Simulation summary

[B2GP-PLYP-D3(BJ)//ωB97X-D3(BJ)] gas-phase dissociative electron attachment e⁻ + HfMeF → HfF + CH3⁻ (remark: not checked against measurements; the spin-orbit correction may lower a closed shell slightly too much): thermochemical threshold energy at 0 K = 2.95 eV
[CCSD(T)//ωB97X-D3(BJ)] gaseous PHEt, name: ethylhydridophosphorus (remark: not checked against measurements): vertical ionization energy = 8.71 eV, adiabatic ionization energy (the cation is rearranged) = 7.98 eV, vertical electron affinity = 0.87 eV, adiabatic electron affinity = 1.00 eV, anion vertical detachment energy = 1.00 eV
[transition-state theory on ωB97M-V//r2SCAN+rVV10] H-covered Si0.5Ge0.5(100)-(2×1) in which both atoms of every dimer carry one H each, reaction Si-H* + Ru(tmm)(CO)3 → Si-Ru(CO)3(tmm·H)* (Ru(tmm)(CO)3 = tricarbonyl(trimethylenemethane)ruthenium), 1.22 nm² supercell, gas pressure 10 Pa (remark: r2SCAN+rVV10 missed its lab check on sticking probabilities; from a constrained structure, not a true saddle; one random arrangement of the alloy; with estimated vibrations): log10 of the net rate per site in s⁻¹, ignoring competing reactions (150 °C) = -20.3, log10 of the net rate per site in s⁻¹, ignoring competing reactions (250 °C) = -16.6, log10 of the net rate per site in s⁻¹, ignoring competing reactions (350 °C) = -14.0, log10 of the net rate per site in s⁻¹, ignoring competing reactions (450 °C) = -12.1
[ωB97X-D3(BJ)] reactant complex of the gas-phase reaction Al(CH3CH(CH3)O)(CH3)2 + Si(OH)3(Si(OH)3) → Al(Si(OH)3)(CH3)2 + Si(OH)3(OCH(CH3)2), singlet; second reactant: a molecular model of an oxygen vacancy, which is an Si-Si bond; surface modeled: silica: Si-O distance (bond that the reaction forms) = 3.04 Å, Si-O Mayer bond order (bond that the reaction forms) = 0.03
[r2SCAN molecular dynamics] structurally reorganized variant of NH2- and NH-bearing amorphous Si3N4, recoil ejection of H from the surface, 5.724 eV H recoil perpendicular to and away from the surface, outermost site, 1 H–N surface bond, cell area 1.16 nm², 0 K, one run (remark: a learned potential made the glass): kinetic energy of the H along the normal (at 1.74 fs) = 3.69 eV, kinetic energy of the H along the normal (at 4.16 fs) = 1.19 eV, kinetic energy of the H along the normal (at 8.98 fs) = 0.28 eV, kinetic energy of the H along the normal (at 16.58 fs) = 0.22 eV, kinetic energy of the H along the normal (at 24.5 fs) = 0.22 eV
[ωB97M-V//ωB97X-D3(BJ)] gas-phase conversion of SiH2Cl2 to SiH2ClOOH via protonolysis by H2O2 with release of HCl: reaction enthalpy at 298 K = -1.0 kJ/mol, Gibbs energy of reaction at 100 °C and 1 bar = 2.7 kJ/mol, Gibbs energy of reaction at 200 °C and 1 bar = 3.6 kJ/mol, Gibbs energy of reaction at 300 °C and 1 bar = 4.4 kJ/mol, Gibbs energy of reaction at 400 °C and 1 bar = 5.0 kJ/mol
[r2SCAN] In-Ga-Zn oxide (amorphous, 1:2:1 metal atomic ratio), Ga atom (bonded to 4 O; 3.73 Å from the defect) at an O vacancy holding one H (charge +1; as H on metal; the missing O was bonded to 3 In and 1 Ga; nearest metals In at 1.9 Å, In at 2.5 Å, In at 2.6 Å, Ga at 2.7 Å and Zn at 3.0 Å) (remark: such values missed their lab check; a learned potential made the glass; includes a lasting rearrangement of the glass): quadrupole coupling C_Q of ⁷¹Ga = 20.2 MHz, field-gradient asymmetry η = 0.44
[r2SCAN+rVV10] wz-ZnO with Hf and compensating vacancies on 4.17% and 4.17% of the cation lattice sites, respectively, zero external stress, random alloy modelled by one Zn44Hf2O48 SQS: effective coordination number of Zn = 4.0, mean bond length of Zn = 1.965 Å, effective coordination number of Hf = 4.0, mean bond length of Hf = 1.972 Å, effective coordination number of O = 3.8, mean bond length of O = 1.966 Å
[r2SCAN+rVV10] a-WO3 with 4.1 OH/nm² (W native oxide model), reaction O-H* + MoO2Br2 → O-MoO2Br* + HBr, supercell area of 1.46 nm² (remark: one patch of a glass that a learned potential made): Bader charge of the reacting O atom at the transition state = -1.11 e, Bader charge of the reacting H atom at the transition state = 0.37 e, Bader charge of the reacting Mo atom at the transition state = 2.54 e, Bader charge of the reacting Br atom at the transition state = -0.37 e
[r2SCAN-D4//PBE0-D3(BJ)] gas-phase reaction Ba(Me-amd)2 + H2O → Ba(OH)(Me-amd) + HMe-amd, Me-amd: N,N'-dimethylacetamidinato (remark: not checked against measurements): reaction enthalpy at 298 K = 7.3 kJ/mol
[rev-vdW-DF2//r2SCAN+rVV10] silicon (100) surface in the 2×1 reconstruction with one hydrogen atom at each end of every dimer, etch step (*O)(*Si)(*SiH)SiF + HF(g) → (*Si)(*SiH)SiF2···*OH (HF adding across the Si-O back bond; O inserted in one of its back bonds), in-plane cell area of 1.18 nm² (remark: not checked against measurements): adsorption energy before reaction (negative if bound) = -0.39 eV, reaction energy (from the separated reactants to the product) = 0.34 eV, reaction energy (from the separated reactants to the product, at the best site found) = 0.13 eV
[ωB97M-V//ωB97X-D3(BJ)] gaseous GaMe(nBu), name: butyl(methyl)gallium: root-mean-square radius of the extra electron's orbital in the relaxed anion = 2.2 Å
[r2SCAN+rVV10] RuCp2 adsorbed on amorphous SiO2 with 4.1 F per nm², coverage 0.69 per nm², intact (remark: one small patch, and a learned potential made the glass; the surface is metastable, as it has a lower form): shortest nonbonded distance from adsorbate H to surface Si = 2.97 Å
[PBE0-D3(BJ)//ωB97X-D3(BJ)] gas-phase dissociative ionization e⁻ + SnCp(OH) → SnCp + OH⁺ + 2 e⁻ (remark: not checked against measurements): thermochemical threshold energy at 0 K = 16.85 eV
[scalar-relativistic Hartree-Fock] single gas-phase pair of neutral Fe and Ag atoms, lowest electronic state found, head-on collision, vs. center-of-mass energy (remark: not checked against measurements): distance of closest approach (at 1 eV) = 2.149 Å, distance of closest approach (at 3 eV) = 1.933 Å, distance of closest approach (at 10 eV) = 1.643 Å, distance of closest approach (at 30 eV) = 1.376 Å, distance of closest approach (at 100 eV) = 1.073 Å, distance of closest approach (at 300 eV) = 0.823 Å
[r2SCAN-D4//ωB97X-D3(BJ)] gaseous MnO2, name: manganese dioxide (remark: the doublet is spin-contaminated, so the true gap may differ much): electronic energy of the doublet relative to the quartet = 0.64 eV
[B2GP-PLYP-D3(BJ)//ωB97X-D3(BJ)] gas-phase dissociative electron attachment e⁻ + HfF(NMe2)2 → HfF(NMe2) + NMe2⁻ (remark: not checked against measurements): thermochemical threshold energy at 0 K = 3.41 eV
[PBEsol] defect pyrochlore phase of CaSnO3, cell relaxed at zero pressure (remark: not checked against measurements; the defect-pyrochlore cell's phonons weren't tested): energy relative to the perovskite phase = 1341.6 meV per formula unit
[ωB97M-V//ωB97X-D3(BJ)] gas-phase ion-pair formation e⁻ + Hacac → CH3CCHC(O)CH3⁺ + OH⁻ + e⁻, parent molecule: acetylacetone (enol) (remark: not checked against measurements): thermochemical threshold energy at 0 K = 10.85 eV
[HSE06] SiO2 on Si(001), Si dangling bond (backed by three Si, a model of the Pb1 centre) near the interface, 0.6 Å into the Si from interface 2, total charge 0, reaction: Si-H + HCl → Si-Cl + H2 (remark: one path at one site in one model; not checked against measurements): energy of the initial state relative to the neutral passivated site alone and HCl in the gas = 0.95 eV, energy of the transition state relative to the neutral passivated site alone and HCl in the gas = 2.03 eV, energy of the final state relative to the neutral passivated site alone and HCl in the gas = 0.34 eV, reaction energy from separated reactants to separated products = -0.12 eV
[PBEsol] Co (P6_3/mmc), substrate-free layer, 0.74 nm thick, parallel to the (11-20) plane, 6 ML thick (remark: not checked against measurements): excess energy over the bulk crystal (0 K) = 0.517 eV/atom, excess energy per nominal surface area (0 K) = 2.95 J/m²
[r2SCAN+rVV10] 5-atom magnesium cluster on the (110) surface of tungsten, lowest-energy structure found, unreacted with the surface (remark: this method missed its lab check): binding energy per atom against isolated adatoms (positive if bound) = 0.07 eV, energy to detach one atom as an isolated adatom = 0.18 eV, energy per atom relative to the bulk metal = -0.68 eV, binding energy per atom against free atoms (positive if bound) = 2.50 eV, energy to split into adsorbed clusters of 3 and 2 atoms = 0.20 eV
[r2SCAN] Al3Pd2 (P-3m1), aluminum on the palladium site: relaxation volume (180-site supercell) = 4.7 Å³, distance from the defect atom to the nearest Al atom = 2.63 Å, displacement of the Al defect atom from the center of its site = 0.09 Å, Bader charge of the Al defect atom = 0.07 e
[scalar-relativistic Hartree-Fock] single gas-phase pair of neutral Br and Kr atoms, lowest electronic state found, head-on collision, vs. center-of-mass energy (remark: not checked against measurements): distance of closest approach (at 1 eV) = 2.577 Å, distance of closest approach (at 3 eV) = 2.218 Å, distance of closest approach (at 10 eV) = 1.834 Å, distance of closest approach (at 30 eV) = 1.479 Å, distance of closest approach (at 100 eV) = 1.145 Å, distance of closest approach (at 300 eV) = 0.862 Å
[r2SCAN+rVV10//rev-vdW-DF2] reaction IrCp(CO)2* + H* → Ir(CO)2* + CpH* on Ir(211) (remark: this method puts whole depositions too far uphill; a pose with a barely broken bond is lower): reaction energy (each species adsorbed separately) = -0.48 eV
[PBEsol + Boltzmann transport with a constant mean free path] Rh3LaB2 (P6/mmm), relaxed using the r2SCAN functional (remark: the same calculation in r2SCAN missed its lab check; so anisotropic that a polycrystal's value can lie far from the mean): ordinary weak-field Hall coefficient at 295 K (negative if electron-like) (field along a) = 2.14 ×10⁻¹⁰ m³/C, ordinary weak-field Hall coefficient at 295 K (negative if electron-like) (field along c) = 6.47 ×10⁻¹⁰ m³/C, ordinary weak-field Hall coefficient at 295 K (negative if electron-like) (averaged over directions) = 3.58 ×10⁻¹⁰ m³/C
[DD-RSH-CAM] C (Fd-3m), substitutional zirconium impurity: distance from the Zr atom to its nearest neighbour, C (charge +1) = 1.88 Å, displacement of the Zr atom from the lattice site (charge +1) = 0.45 Å, distance from the Zr atom to its nearest neighbour, C (charge 0) = 1.87 Å, displacement of the Zr atom from the lattice site (charge 0) = 0.48 Å, distance from the Zr atom to its nearest neighbour, C (charge -1) = 1.90 Å, displacement of the Zr atom from the lattice site (charge -1) = 0.09 Å
[ωB97M-V/SMD//B3LYP-D4] the aqueous reaction HOOCCOOH + Hf(OH)3(OHf(OH)3) → Hf(OH)3(OC(O)(C(O)(OH))) + Hf(OH)4, undissociated molecules at 1 mol/L in pure water, no explicit solvent (remark: checked against only a few measurements): Gibbs energy of reaction at 25 °C = -2.2 kJ/mol, electronic energy of reaction = 8.0 kJ/mol
[HSE06] monoclinic (P21/c) Hf0.5Zr0.5O2 with Al on 3.12% of the cation sites, Ga on 3.12% of the cation sites and compensating vacancies on 1.56% of the O sites, stress-free, one quasi-random Hf15Zr15AlGaO63 cell (remark: not checked against measurements): theoretical band gap (counting any defect levels) = 5.40 eV
[transition-state theory on r2SCAN+rVV10] non-crystalline silicon oxycarbide containing 9 atom % C but no H (simulation cell Si42C10O64), reaction Si-C + H2O → Si-OH + H-C of one molecule with one Si-C bond, at one 1.98 Å bond picked for a low product, with the attacked Si bonded to 3 O and 1 C, and the leaving C to 4 Si at angles of 108°, 108° and 120° to the bond (remark: not checked against measurements; the glass is a bond-switching model; other bonds change too; may be several orders of magnitude too high; the highest of 3 saddles; includes the molecule's move from another atom, where it may react more easily; rough, as the saddle's unstable mode wasn't resolved; a higher saddle may lie on the way; no tunnelling or back reaction): log10 of the rate constant in s⁻¹ (once the molecule is beside the bond, 25 °C) = -9.2
[r2SCAN] In-Ga-Zn oxide (amorphous, 4:2:3 metal atomic ratio), O atom (bonded to 2 In and 2 Ga; 3.69 Å from the defect) at interstitial H (charge +1; as a hydroxyl; nearest metals Zn at 2.3 Å, Zn at 2.6 Å, Zn at 2.7 Å, In at 2.8 Å and In at 2.8 Å) (remark: not checked against measurements; a learned potential made the glass; without the cell's charged background, about 0.2 eV higher per unit of positive charge; with the core hole its sign may differ): initial-state O 1s binding-energy shift (relative to its element's mean in the defect-free film) = 0.03 eV, initial-state O 1s binding-energy shift (relative to the same atom without the defect) = 0.18 eV
[HSE06 ΔSCF on r2SCAN+rVV10 geometries] am-InGaZnO4 with a surface OH concentration of 6.9 per nm², Cl atom (in Cl4Ta; bonded to Ta; accepting an H bond from O; one of 2 alike) of reacted TaCl5 (split into Cl4Ta (on In and O) and Cl (on Ga)), at a coverage of 0.86/nm² (remark: not checked against measurements; one small patch, and a learned potential made the glass; the surface is metastable, as it has a lower form; other products may be lower): core-level Cl 2p3/2 binding-energy shift (relative to Cl bonded to Ta in gaseous TaCl5, the mean over its unlike such atoms) = -2.41 eV